First-principles data

PBEsol ΔSCF on r2SCAN geometries gives the V_P-H_i associate in zinc-blende gallium phosphide (charge 0, atom: Ga with 1 H at 1.90 Å and 3 P at 2.32 to 2.41 Å, 1.9 Å from the defect) (remark: such values missed their lab check, which had only other elements; one k-point can split like atoms by about 0.3 eV) a core-level Ga 2p binding-energy shift (relative to the perfect crystal) of 0.29 eV.

HSE06 on r2SCAN geometries predicts that an O atom (bonded to 4 In; 2.80 Å from the defect) at an O vacancy (charge +2; the missing O was bonded to 3 In; nearest metals In at 2.0 Å, In at 2.1 Å, In at 2.2 Å, In at 3.4 Å and In at 3.6 Å) in In2O3 (amorphous) (remark: such values missed their lab check; a learned potential made the glass) has a quadrupole coupling C_Q of ¹⁷O of 1.04 MHz.